Compound  Case  Functional  Isotropic HFCC for ¹³C [MHz]  Axial component b of the carbon-13 hyperfine tensor (A∥ = a + 2b) [MHz]  Atomic spin population (Voronoi partitioning) [electrons]  s-projected spin magnetization within the atom's PAW sphere [electrons]  p contribution to the site's PAW-sphere spin magnetisation [electrons]
4H-silicon carbide  C_i defect, 4H polytype, charge +1, spin 1/2, about C1 symmetry, nucleus: C with 4 Si at 1.84 to 1.90 Å, 3.68 Å from the atom with the most spin, mean of 2 alike  hybrid DFT (HSE06)  18.1  3.40  0.032  0.003  0.017
cubic diamond (carbon)  nearest-neighbor V_C–O_C pair, charge -2, spin 1, about Cs symmetry, nucleus: C with 4 C at 1.54 to 1.55 Å, 5.14 Å from the atom with the most spin, mean of 2 alike  hybrid DFT (HSE06)  13.8  1.75  0.027  0.004  0.017